Calculated properties

Within DFT-HSE06, RhMn$_3$Te$_8$ (R-3m) is found to have a magnetic moment per atom of 0.7 μB per atom.
Within BLYP, the (101) face of YPdAs$_2$ (P4/nmm) (11.1 Å film) is found to have an electronic DOS in a window of about ±0.2 eV centered on the Fermi energy of 0.570 states/eV per atom.
Within r2SCAN+D3(BJ), the (110) face of Al$_2$CS (I-42d) (10.6 Å film) (remark: doubtful: it includes the strain energy of another functional's geometry) is found to have a γ$_{surf}$ of 1.8 J/m2.
The (11-20) surface of Pd2AsTe (P-6m2) (6.0 Å film) was studied in optB86b-vdW, where its electronic DOS in a window of about ±0.2 eV centered on the Fermi energy equals 0.517 states/eV per atom.